DFT results

According to r2SCAN+rVV10, In-substituted wurtzite AlN (33.3% cation-site substitution) ((0001) film, 0% biaxial strain, one Al32In16N48 SQS) (remark: this method missed its lab check) has a square of the thickness-mode electromechanical coupling factor k_t of 5.3 %.
At the GGA-PBEsol level, La-doped wurtzite AlN with La on 8.33% of cation sites, confined to alternate (0001) planes (σ = 0, Al44La4N48 supercell) (remark: the same calculation in r2SCAN+rVV10 missed its lab check) shows a square of the thickness-mode electromechanical coupling factor k_t of 5.4 %.
According to r2SCAN+rVV10, wurtzite GaN with Er on 33.3% of the cation sites (stress-free, one quasi-random Ga32Er16N48 cell) (remark: not checked against measurements) has a square of the thickness-mode electromechanical coupling factor k_t of 10.7 %.
According to r2SCAN+rVV10, wurtzite AlN with Zn on 16.7% of the cation sites and Ti on 16.7% of the cation sites ((0001) film at +3% biaxial strain, one quasi-random Al32Zn8Ti8N48 cell) (remark: this method missed its lab check) has a square of the thickness-mode electromechanical coupling factor k_t of 20.7 %.
According to HSE06, Sc-substituted wurtzite GaN (29.2% cation-site substitution) (fully relaxed Ga34Sc14N48 supercell, one special quasi-random structure) (remark: not checked against measurements) has a square of the thickness-mode electromechanical coupling factor k_t of 7.4 %.
At the r²SCAN level, Lu-substituted wurtzite GaN (33.3% cation-site substitution) (fully relaxed Ga32Lu16N48 supercell, one special quasi-random structure) (remark: not checked against measurements) shows a square of the thickness-mode electromechanical coupling factor k_t of 9.7 %.
According to GGA-PBEsol, wurtzite AlN with Sr on 4.17% of the cation sites and Ti on 4.17% of the cation sites (stress-free, one quasi-random Al44Sr2Ti2N48 cell) (remark: the same calculation in r2SCAN+rVV10 missed its lab check) has a square of the thickness-mode electromechanical coupling factor k_t of 8.5 %.
According to LDA, Be-substituted wurtzite ZnO (25% cation-site substitution) ((0001) film, +2% biaxial strain, one Zn36Be12O48 SQS) (remark: not checked against measurements) has a square of the thickness-mode electromechanical coupling factor k_t of 9.9 %.
At the r²SCAN level, wurtzite Al0.67Sc0.33N alloyed with Ca and Si at 2.08% and 2.08% of the cation sites, respectively (fully relaxed Al30Sc16SiCaN48 supercell, one special quasi-random structure) (remark: the same calculation in r2SCAN+rVV10 missed its lab check) shows a square of the thickness-mode electromechanical coupling factor k_t of 19.6 %.
According to r²SCAN, wurtzite AlN with Sr on 25% of the cation sites and Ti on 25% of the cation sites (stress-free, one quasi-random Al24Sr12Ti12N48 cell) (remark: the same calculation in r2SCAN+rVV10 missed its lab check) has a square of the thickness-mode electromechanical coupling factor k_t of 7.1 %.
At the HSE06 level, wurtzite AlN alloyed with In and Gd at 16.7% and 16.7% of the cation sites, respectively (fully relaxed Al32In8Gd8N48 supercell, one special quasi-random structure) (remark: the same calculation in r2SCAN+rVV10 missed its lab check) shows a square of the thickness-mode electromechanical coupling factor k_t of 7.3 %.
At the r2SCAN+rVV10 level, wurtzite GaN alloyed with Mg and Sn at 4.17% and 4.17% of the cation sites, respectively (fully relaxed Ga44Mg2Sn2N48 supercell, one special quasi-random structure) (remark: not checked against measurements) shows a square of the thickness-mode electromechanical coupling factor k_t of 2.0 %.
At the GGA-PBEsol level, Ce-substituted wurtzite Zn0.67Mg0.33O (cation-site fraction 4.17%) with compensating cation vacancies (cation-site fraction 4.17%) (fully relaxed Zn28Mg16Ce2O48 supercell, one special quasi-random structure) (remark: not checked against measurements) shows a square of the thickness-mode electromechanical coupling factor k_t of 10.6 %.
At the LDA level, wurtzite GaN with Dy on 33.3% of the cation sites (stress-free, one quasi-random Ga32Dy16N48 cell) (remark: not checked against measurements) shows a square of the thickness-mode electromechanical coupling factor k_t of 10.1 %.
According to r²SCAN, wurtzite GaN alloyed with Mg and Hf at 16.7% and 16.7% of the cation sites, respectively ((0001) film, -2% biaxial strain, one Ga32Mg8Hf8N48 SQS) (remark: not checked against measurements) has a square of the thickness-mode electromechanical coupling factor k_t of 3.1 %.
According to r²SCAN, wurtzite AlN with Sr on 8.33% of the cation sites and Ge on 8.33% of the cation sites (stress-free, one quasi-random Al40Sr4Ge4N48 cell) (remark: the same calculation in r2SCAN+rVV10 missed its lab check) has a square of the thickness-mode electromechanical coupling factor k_t of 4.7 %.
According to r2SCAN+rVV10, wurtzite GaN with Zn on 25% of the cation sites and Si on 25% of the cation sites (stress-free, one quasi-random Ga24Zn12Si12N48 cell) (remark: not checked against measurements) has a square of the thickness-mode electromechanical coupling factor k_t of 1.6 %.
At the r²SCAN level, wurtzite AlN alloyed with Ca and Zr at 8.33% and 8.33% of the cation sites, respectively (fully relaxed Al40Ca4Zr4N48 supercell, one special quasi-random structure) (remark: the same calculation in r2SCAN+rVV10 missed its lab check) shows a square of the thickness-mode electromechanical coupling factor k_t of 8.9 %.
According to LDA, wurtzite-structure AlN with 6.25% anion-site occupancy by oxygen and 2.08% charge-compensating metal-site vacancies ((0001)-oriented film, +1% biaxial strain, Al47N45O3 supercell) (remark: the same calculation in r2SCAN+rVV10 missed its lab check) has a square of the thickness-mode electromechanical coupling factor k_t of 10.5 %.
At the GGA-PBEsol level, wurtzite AlN with Y on 8.33% of the cation sites, with the dopants filling whole columns along c (stress-free, Al44Y4N48 cell) (remark: the same calculation in r2SCAN+rVV10 missed its lab check) shows a square of the thickness-mode electromechanical coupling factor k_t of 8.1 %.
According to r²SCAN, wurtzite ZnO alloyed with Na and Al at 8.33% and 8.33% of the cation sites, respectively (fully relaxed Zn40Na4Al4O48 supercell, one special quasi-random structure) (remark: not checked against measurements) has a square of the thickness-mode electromechanical coupling factor k_t of 8.8 %.
According to r2SCAN+rVV10, wurtzite GaN alloyed with Mg and Mo at 25% and 8.33% of the cation sites, respectively (fully relaxed Ga32Mg12Mo4N48 supercell, one special quasi-random structure) (remark: not checked against measurements; the gap is narrow, which makes responses unsure) has a square of the thickness-mode electromechanical coupling factor k_t of 3.4 %.
At the LDA level, wurtzite AlN alloyed with Zn and Hf at 8.33% and 8.33% of the cation sites, respectively ((0001) film, 0% biaxial strain, one Al40Zn4Hf4N48 SQS) (remark: the same calculation in r2SCAN+rVV10 missed its lab check) shows a square of the thickness-mode electromechanical coupling factor k_t of 10.3 %.
According to LDA, hexagonal wurtzite Zn0.67Mg0.33O with 2.08% anion-site Se doping (fully relaxed Zn32Mg16O47Se supercell, one special quasi-random structure) (remark: not checked against measurements) has a square of the thickness-mode electromechanical coupling factor k_t of 12.5 %.
According to r2SCAN+rVV10, wurtzite AlN alloyed with Mg and Ge at 4.17% and 4.17% of the cation sites, respectively (fully relaxed Al44Mg2Ge2N48 supercell, one special quasi-random structure) (remark: this method missed its lab check) has a square of the thickness-mode electromechanical coupling factor k_t of 6.7 %.
At the r²SCAN level, wurtzite Al0.83Sc0.17N with Ga on 16.7% of the cation sites (stress-free, one quasi-random Al32Sc8Ga8N48 cell) (remark: the same calculation in r2SCAN+rVV10 missed its lab check) shows a square of the thickness-mode electromechanical coupling factor k_t of 9.0 %.
According to r²SCAN, wurtzite GaN alloyed with Li and Nb at 4.17% and 4.17% of the cation sites, respectively (fully relaxed Ga44Li2Nb2N48 supercell, one special quasi-random structure) (remark: not checked against measurements) has a square of the thickness-mode electromechanical coupling factor k_t of 1.7 %.
At the r²SCAN level, wurtzite GaN with Mg on 16.7% of the cation sites and Zr on 16.7% of the cation sites ((0001) film at -2% biaxial strain, one quasi-random Ga32Mg8Zr8N48 cell) (remark: not checked against measurements) shows a square of the thickness-mode electromechanical coupling factor k_t of 4.0 %.
According to LDA, Y-substituted wurtzite GaN (8.33% cation-site substitution) ((0001) film, -2% biaxial strain, one Ga44Y4N48 SQS) (remark: not checked against measurements) has a square of the thickness-mode electromechanical coupling factor k_t of 1.7 %.
According to GGA-PBEsol, B-substituted wurtzite Al0.75Sc0.25N (8.33% cation-site substitution) ((0001) film, -2% biaxial strain, one Al32Sc12B4N48 SQS) (remark: the same calculation in r2SCAN+rVV10 missed its lab check) has a square of the thickness-mode electromechanical coupling factor k_t of 10.3 %.
At the r2SCAN+rVV10 level, wurtzite AlN alloyed with Zn and Hf at 4.17% and 4.17% of the cation sites, respectively (fully relaxed Al44Zn2Hf2N48 supercell, one special quasi-random structure) (remark: this method missed its lab check) shows a square of the thickness-mode electromechanical coupling factor k_t of 8.0 %.
At the r²SCAN level, wurtzite GaN with Sc on 41.7% of the cation sites, with the dopants filling whole columns along c (stress-free, Ga28Sc20N48 cell) (remark: not checked against measurements) shows a square of the thickness-mode electromechanical coupling factor k_t of 11.7 %.